Simulation summary

With ωB97M-V//r2SCAN+rVV10 with a CCSD(T) cluster correction, we obtain for the etch step (*Si)3SiF + CF2(g) → (*Si)2SiF-CF2-*Si (CF2 inserting into the Si-Si back bond) on Si(111) with every top Si atom bearing a single F (1.15 nm² cell) (remark: r2SCAN+rVV10 missed its lab check on barriers) an intrinsic barrier from the adsorbed state of 0.53 eV, an E_TS − E_separated reactants of 0.37 eV, an E_a,rev of 1.27 eV and an overall barrier (largest rise from any state to a later one) of 0.53 eV.
With r2SCAN+rVV10, we obtain for the reaction SiMe3(NHSiMe3) → C6H18NSi2* + H* (by C-H scission; SiMe3(NHSiMe3) = hexamethyldisilazane) on clean tungsten (110) surface (1.13 nm² cell) (remark: this method missed its lab check on barriers) a transition-state energy relative to the adsorbed state of 0.24 eV and an energy of the transition state with respect to the separated reactants of -0.78 eV.
With RPBE//r2SCAN+rVV10, we obtain for the etch step NF3(g) → F (on 1 Ir) + NF2 (on 1 Ir) (NF3 breaking its N-F bond) on bare Ir(111) (1.02 nm² cell) (remark: not checked against measurements) an intrinsic barrier from the adsorbed state of 0.06 eV, an E_TS − E_separated reactants of 0.55 eV, an E_a,rev of 1.60 eV and an overall barrier (largest rise from any state to a later one) of 0.55 eV.
With rev-vdW-DF2//r2SCAN+rVV10, we obtain for the reaction BH3(g) → BH2* + H* (dissociative adsorption) at neighbouring atoms of two dimers in one row (bare Ge and bare Ge) on clean Si(001)-2×1 (2.36 nm² cell) (remark: r2SCAN+rVV10 missed its lab check on barriers; a higher saddle may lie on the way) a forward reaction barrier from the adsorbed state of 1.01 eV, an E_TS − E(separated reactants) of -0.62 eV and a reverse reaction barrier of 0.25 eV.
Calculations on the etch step *AlF3 + *O + HF(g) + HF(g) → *AlF3-F + *O-H + HF(g) (HF splitting its H-F bond over AlF3 and O, with a second HF as the proton's relay) on fluorinated α-Al2O3(0001), with 15.3 bridging F per nm² (1.37 nm² cell) with RPBE//r2SCAN+rVV10 (remark: not checked against measurements; a lower path may exist; a surface atom is also pulled from its site) yield an intrinsic barrier from the adsorbed state of 4.43 eV, an E_TS − E_separated reactants of 4.33 eV and a transition-state energy relative to the adsorbed products of 4.05 eV.
Calculations on the ligand transfer O* + Hacac → O-H* + acac*, which hands acac to a top Ti atom (originally bonded to 5 O) on bare anatase TiO₂(101) surface (1.55 nm² cell) with ωB97M-V//r2SCAN+rVV10 (remark: not checked against measurements; a lower path may exist) yield an intrinsic barrier from the adsorbed state of 0.52 eV, an E_TS − E_separated reactants of -0.84 eV, an E_a,rev of 0.71 eV and an overall barrier (largest rise from any state to a later one) of 0.52 eV.
Calculations on the reaction Cl* + H* → HCl(g) (recombinative desorption) at neighbouring atoms of two dimers in one row (Si-Cl and Si-H) on otherwise clean Si(001)-2×1 with one Ga atom as the first atom's dimer partner (2.36 nm² cell) with r2SCAN+rVV10 (remark: this method missed its lab check on barriers) yield a reaction barrier of 2.74 eV, an energy barrier of the reverse surface reaction, from adsorbed products of 0.28 eV and an overall kinetic barrier for reaction and desorption (largest cumulative climb between any state and a later one) of 2.88 eV.
Calculations on the reaction C2F3O2* + H* → CF3COOH at a full inhibitor layer of CF3COOH (bound by CF3COOH + OH* → C2O2F3* + H2O; 0.7 per nm²) on SiOCH model surface of methylated a-SiO₂ (2.8 Si-CH₃/nm², 1.4 OH/nm²) (1.45 nm² cell) with HSE06-D3(BJ)//r2SCAN+rVV10 (remark: r2SCAN+rVV10 missed its lab check on layers' densities and losses; from a constrained structure, not a true saddle; one patch of a glass that a learned potential made; the products lie above the transition state; the saddle may be that of another motion; the slab may have a lower form) yield an activation energy barrier of 4.12 eV.
With r2SCAN+rVV10, we obtain for the ligand transfer Cl* + Sn(acac)2 → acac* + SnCl(acac), which hands acac to a top Hf atom (originally bonded to 4 O and 3 Cl) on m-HfO₂(1̄11) chlorinated to 9.2 Cl per nm² (1.31 nm² cell) (remark: this method missed its lab check on barriers; a lower path may exist; includes the strain of a crowded layer; the saddle may be that of another motion) an intrinsic barrier from the adsorbed state of 1.13 eV, an E_TS − E_separated reactants of 0.43 eV and an overall barrier height with desorption, max(E_j − E_i) for state j after state i of 1.13 eV.
With RPBE//r2SCAN+rVV10, we obtain for the reaction MoOF4 → MoF4* + O* on bare TiN(100) (1.16 nm² cell) (remark: r2SCAN+rVV10 missed its lab check on barriers) a transition-state energy relative to the adsorbed state of 2.05 eV and an energy of the transition state with respect to the separated reactants of -0.76 eV.
With optB88-vdW//r2SCAN+rVV10, we obtain for the reaction BuPO3H2 → C4H10O3P* + H* (by C-H scission; BuPO3H2 = butylphosphonic acid) on clean platinum (111) surface (1.07 nm² cell) (remark: r2SCAN+rVV10 missed its lab check on barriers; its electronic state is in doubt) a transition-state energy relative to the adsorbed state of 1.07 eV and an energy of the transition state with respect to the separated reactants of -0.34 eV.
With PBE0-D3(BJ) on r2SCAN+rVV10 geometries, we obtain for the reaction Si-N + NH3 → Si-NH2 + H-N of one molecule with one Si-N bond in amorphous Si3N4 (at one 1.8 Å bond picked for a low transition state, with the attacked Si bonded to 4 N, and the leaving N to 3 Si at angles of 114° and 115° to the bond) (remark: barely checked against measurements; a learned potential made the glass; other bonds change too; probably about 0.2 eV too low, to judge by coupled cluster on molecules; includes the molecule's move from another atom, where it may react more easily; the attacked bond doesn't fully break) a reaction barrier measured from the molecule's most stable state beside the bond of 1.70 eV.